Simulation summary

Bi3Ba5O11 (space group #38); r2SCAN; occupation n_5p per Ba atom 5.9; barium 5p band centre (filled states only, Fermi level at zero) -13.09 eV; occupation n_6s per Bi atom 1.4; bismuth 6s band centre (filled states only, Fermi level at zero) -9.39 eV; occupation n_6p per Bi atom 1.2; bismuth 6p band centre (filled states only, Fermi level at zero) -5.13 eV
pyrochlore Ru2Yb2O7; r2SCAN; occupation n_2p per O atom 4.9; oxygen 2p band centre (filled states only, Fermi level at zero) -4.24 eV
MgPt2 (space group Cmcm); r2SCAN; occupation n_5d per Pt atom 9.2; platinum 5d band centre (filled states only, Fermi level at zero) -3.20 eV
Zn2Cu4La3 (space group #12); r2SCAN; occupation n_3d per Zn atom 9.9; zinc 3d band centre (filled states only, Fermi level at zero) -7.47 eV
Cu4SbP10 (space group #160); r2SCAN; occupation n_3d per Cu atom 9.7; copper 3d band centre (filled states only, Fermi level at zero) -3.54 eV; occupation n_5s per Sb atom 1.8; antimony 5s band centre (filled states only, Fermi level at zero) -9.65 eV; occupation n_5p per Sb atom 3.1; antimony 5p band centre (filled states only, Fermi level at zero) -3.79 eV
InBiS2 (space group #166); r²SCAN+rVV10; occupation n_6s per Bi atom 2.0; bismuth 6s band centre (filled states only, Fermi level at zero) -11.03 eV; occupation n_6p per Bi atom 2.2; occupation n_5s per In atom 1.8; indium 5s band centre (filled states only, Fermi level at zero) -3.60 eV; occupation n_5p per In atom 1.1
BiPd2Ca (space group #59); r2SCAN; occupation n_4d per Pd atom 9.5; palladium 4d band centre (filled states only, Fermi level at zero) -2.72 eV; occupation n_6s per Bi atom 1.8; bismuth 6s band centre (filled states only, Fermi level at zero) -11.37 eV; occupation n_6p per Bi atom 3.8; bismuth 6p band centre (filled states only, Fermi level at zero) -3.16 eV
Ni5Mo (space group #189); r2SCAN; occupation n_4d per Mo atom 5.4; molybdenum 4d band centre (filled states only, Fermi level at zero) -3.49 eV; occupation n_3d per Ni atom 8.8; nickel 3d band centre (filled states only, Fermi level at zero) -2.21 eV